Calculated properties

## SrCaNBr in P2/m
GGA-PBEsol results
bulk modulus: 54 GPa